1. Ga3BAs4 [Cm]: DFT-PBEsol shear modulus (Hill average) 50.46 GPa, Young's modulus (Hill average) 125.4 GPa, Poisson's ratio (Hill average) 0.242, Vickers hardness (empirical estimate) 7.620 GPa, longitudinal speed of sound in a polycrystal 5.301 km/s
2. vanadium ditelluride [Pa-3]: r2SCAN+rVV10 shear modulus (Hill average) 44.51 GPa, Young's modulus (Hill average) 107.7 GPa, largest spin moment on one atom 2.687 μB, energy relative to the octahedral (1T) structure -109.5 meV/atom, Poisson's ratio (Hill average) 0.210, longitudinal speed of sound in a polycrystal 4.284 km/s
3. delafossite ScAgO2 [R-3m]: DFT-r2SCAN shear modulus (Hill average) 39.60 GPa, Young's modulus (Hill average) 108.3 GPa, elastic constant C11 215.6 GPa, elastic constant C12 68.69 GPa, elastic constant C13 83.92 GPa
4. trimanganese silicide [P6_3/mmc]: DFT-PBEsol (remark: not the ground state) shear modulus (Hill average) 63.55 GPa, Young's modulus (Hill average) 172.1 GPa, elastic constant C11 271.1 GPa, elastic constant C12 170.8 GPa, elastic constant C13 116.5 GPa, elastic constant C33 425.8 GPa
5. zircon-type lutetium orthovanadate [I4_1/amd]: DFT-r2SCAN shear modulus (Hill average) 56.84 GPa, Young's modulus (Hill average) 151.5 GPa, elastic constant C11 275.3 GPa, elastic constant C12 56.58 GPa, elastic constant C13 94.08 GPa
6. MgLa2Co2 [Cmmm]: SevenNet-l3i5 (machine-learned potential) shear modulus (Hill average) 9.10 GPa, Young's modulus (Hill average) 25.56 GPa, Poisson's ratio (Hill average) 0.404, longitudinal speed of sound in a polycrystal 3.087 km/s, transverse speed of sound in a polycrystal 1.241 km/s, elastic Debye temperature 145.9 K
7. PtCuO2 [P2/m]: SevenNet-l3i5 (machine-learned potential) shear modulus (Hill average) 37.03 GPa, Young's modulus (Hill average) 102.8 GPa, Poisson's ratio (Hill average) 0.387, longitudinal speed of sound in a polycrystal 4.510 km/s, transverse speed of sound in a polycrystal 1.933 km/s, elastic Debye temperature 282.7 K
8. Y5N [R-3m]: PET-OMAD-S (machine-learned potential) shear modulus (Hill average) 28.99 GPa, Young's modulus (Hill average) 72.71 GPa, elastic constant C11 107.1 GPa, elastic constant C12 31.75 GPa, elastic constant C13 18.03 GPa, elastic constant C33 96.34 GPa
9. Ti4VAl3 [I4/mmm], on the lattice of Ti4VGa3: DFT-r2SCAN shear modulus (Hill average) 59.95 GPa, Young's modulus (Hill average) 158.0 GPa, elastic constant C11 263.2 GPa, elastic constant C12 37.84 GPa, elastic constant C13 131.9 GPa, elastic constant C33 167.6 GPa
10. CsPH [C2/m]: PET-MAD-S 1.6 (machine-learned potential) shear modulus (Hill average) 6.73 GPa, Young's modulus (Hill average) 16.88 GPa, Poisson's ratio (Hill average) 0.253, longitudinal speed of sound in a polycrystal 2.490 km/s, transverse speed of sound in a polycrystal 1.432 km/s, elastic Debye temperature 156.3 K
11. Zn8S6TeSe [Pm]: PET-OMAD-S (machine-learned potential) shear modulus (Hill average) 30.97 GPa, Young's modulus (Hill average) 80.80 GPa, Poisson's ratio (Hill average) 0.305, longitudinal speed of sound in a polycrystal 4.873 km/s, transverse speed of sound in a polycrystal 2.583 km/s, elastic Debye temperature 313.4 K
12. TiMo2TaSi4 [Pmm2]: SevenNet-0 (machine-learned potential) shear modulus (Hill average) 52.61 GPa, Young's modulus (Hill average) 146.3 GPa, Poisson's ratio (Hill average) 0.391, longitudinal speed of sound in a polycrystal 6.391 km/s, transverse speed of sound in a polycrystal 2.709 km/s, elastic Debye temperature 366.2 K